First-principles data

We ran SOGGA11 on Ti6Nb2VZn3 in Cmmm (-1.2% biaxial strain in the (001) plane) and found that its density of states N(E) averaged over approximately EF ± 0.4 eV is 1.362 states/eV per atom, its strain energy Es is 1.694 meV atom⁻¹ and its half-trace of the in-plane stress tensor (compression negative) is -1.428 GPa.